DFT results

compound & symmetry & case & theory & remark & result \\
\hline
monoclinic HfO$_2$ & - & O-site Te (Te$_\text{O}$), on the O site with 4 Hf neighbours at a mean 2.20 Å, net spin 1 μB at charge +3 and 0 μB at charge +2, in a metastable form at charge +2 & DD-r2SCAN & it has rearranged away from the named sites; one charge is never the lowest (negative U) & configuration coordinate displacement ΔQ for the +3/+2 transition 3.51 amu^½ Å; largest single-atom relaxation between charge states +3 and +2 0.26 angstrom \\
beta-N$_4$Si$_3$ & #176 & N-site Se (Se$_\text{N}$), on the N site with 3 Si neighbours at a mean 1.74 Å, net spin 1 μB at charge -2 and 0 μB at charge -3 & r2SCAN meta-GGA & it has rearranged away from the named sites; one charge is never the lowest (negative U) & configuration coordinate displacement ΔQ for the -2/-3 transition 6.97 amu^½ Å; largest single-atom relaxation between charge states -2 and -3 0.59 angstrom \\
GaInO$_4$Zn & #10 & defect pair of the H interstitial and Ga-site Sn (H$_\text{i}$–Sn$_\text{Ga}$), with its cations ordered, net spin 1 μB at charge +1 and 0 μB at charge 0, in a metastable form at charge 0 & HSE06 hybrid DFT & one charge is never the lowest (negative U); the pair isn't bound at some charges & configuration coordinate displacement ΔQ for the +1/0 transition 7.52 amu^½ Å; largest single-atom relaxation between charge states +1 and 0 1.25 angstrom \\
alpha-quartz O$_2$Si & #154 & Si-site B (B$_\text{Si}$), net spin 1 μB at charge 0 and 0 μB at charge -1 & HISS & - & configuration coordinate displacement ΔQ for the 0/-1 transition 4.54 amu^½ Å; largest single-atom relaxation between charge states 0 and -1 0.64 angstrom \\
wurtzite GaN & P63mc & vacancy of Ga next to a vacancy of N, net spin 0 μB at charge 0 and 1 μB at charge -1 & HISS & - & configuration coordinate displacement ΔQ for the 0/-1 transition 8.19 amu^½ Å; largest single-atom relaxation between charge states 0 and -1 0.56 angstrom \\
4H-CSi & - & Pt interstitial (Pt$_\text{i}$), net spin 1 μB at charge -1 and 0 μB at charge -2 & r2SCAN meta-GGA & - & configuration coordinate displacement ΔQ for the -1/-2 transition 1.43 amu^½ Å; largest single-atom relaxation between charge states -1 and -2 0.11 angstrom \\
corundum (Al$_2$O$_3$) & - & Al-site Ir (Ir$_\text{Al}$), net spin 1 μB at charge -3 and 0 μB at charge -4 & r2SCAN meta-GGA & one charge is never the lowest (negative U); an unsure charge correction & configuration coordinate displacement ΔQ for the -3/-4 transition 8.47 amu^½ Å; largest single-atom relaxation between charge states -3 and -4 0.97 angstrom \\
Si & - & Ca interstitial (Ca$_\text{i}$), net spin 0 μB at charge +2 and 1 μB at charge +1 & r2SCAN meta-GGA & depends on the cell's size & configuration coordinate displacement ΔQ for the +2/+1 transition 0.37 amu^½ Å; largest single-atom relaxation between charge states +2 and +1 0.02 angstrom \\